Calculated properties

compound & symmetry & case & theory & remark & conduction-band effective mass [m_0] \\
\hline
Sc2GaAl2N5 & R-3m & - & r2SCAN meta-GGA & - & 0.43 \\
Cd1 Pb3 Te4 & Imma & - & r2SCAN meta-GGA & doubtful: the gap is so narrow that the bands may be inverted & 0.16 \\
sulvanite-type copper tantalum selenide & - & under uniaxial strain of +1.6% in the [111] direction & optB88-vdW & - & 1.11 \\
As1 O6 Pb1 Sb1 & P-31c & ε$_{biax}$ = -2.4% in the (0001) plane & DFT-LDA & - & 0.34 \\
La1 Na1 Nb1 O6 Sc1 & C2/m & +3% strain along [100], no Poisson relaxation & DFT (PBEsol) & doubtful & 0.84 \\
ordered Ge$_{0.25}$Si$_{0.75}$O$_{2}$ & Cmmm & biaxially strained by +1.6% in the (001) plane, cell otherwise fixed & TPSS & - & 0.38 \\
Sb2 Se1 Te2 & - & atomically thin sheet, under an in-plane biaxial strain of +0.75% & r2SCAN meta-GGA & - & 0.13 \\
Cd1 S1 Se1 Zn1 & P3m1 & biaxially strained by +1.5% in the (0001) plane, cell otherwise fixed & DFT (PBEsol) & - & 0.10 \\